According to HSE06, CrSO₄ (Cmcm) has a calculated electronic band gap of 2.93 eV. At the r²SCAN level, Bi₂CdZrO₆ (R3) shows an electron effective mass for density of states calculations of 2.0 mₑ, an effective conduction band density of states (300 K) of 6.9e+19 cm⁻³, a spacing of the two lowest CBs of 0.74 eV, an effective mass of a hole (m*h) of 2.8 mₑ, an effective hole mass for density of states calculations of 15 mₑ and an effective valence band density of states (300 K) of 1.5e+21 cm⁻³. At the r²SCAN level, BaBe₂(PO₄)₂ (P3̄m1) shows a mean atomic volume of 12.7 Å3/atom. According to r²SCAN, Mg₂Ga₉Sn (P4/mmm) has a real dielectric function ε1(633 nm) of -52 and an absorptive part ε2 of the complex permittivity for 633 nm light of 21. According to r2SCAN+rVV10, Ba₂BiAt (R3̄m) has a calculated Eg (direct) of 1.22 eV, a calculated fundamental gap including spin–orbit effects of 0.67 eV and a calculated minimum direct band gap with spin-orbit coupling of 0.86 eV. At the r2SCAN+rVV10 level, Cs₂AgHoCl₆ (Fm3̄m) shows a dNN(Ho–Cl) of 2.60 Å, a dNN(Ag–Cl) of 2.70 Å and a dNN(Cs–Cl) of 3.75 Å. According to r²SCAN, RhPd₃B₂ (Pm) has a formation enthalpy of -0.31 eV/atom. According to r²SCAN, LaCoAs₂ (P4/nmm) has a formation enthalpy of -0.91 eV/atom. At the r²SCAN level, Y₂Ir₄GaSn₃ (P4̄m2) shows a R at λ = 450 nm of 45 %, a R at λ = 550 nm of 50 %, a R at λ = 633 nm of 50 % and a R at λ = 650 nm of 51 %. At the r2SCAN+rVV10 level, ZnMnGa4Se8 (C2) shows a valence-band separation Ev1 − Ev2 within the VBM spin channel of 0.01 eV. At the r²SCAN level, Er6Zn23 (Fm-3m) shows an elastic shear modulus of 49.9 GPa, a Young modulus of 126 GPa, a lateral contraction ratio ν of 0.26, a mass per unit volume of 8.59 g/cm^3, a B of 88.6 GPa and a Ranganathan–Ostoja-Starzewski anisotropy index of 0.32. At the r²SCAN level, HfRuGa₂ (P2₁/m) shows an absorption cross section per unit volume of a small sphere in water from 400 to 700 nm of 13 μm²/μm³ and an absorption cross section per unit volume of a small sphere in water from 700 to 1350 nm of 5.0 μm²/μm³.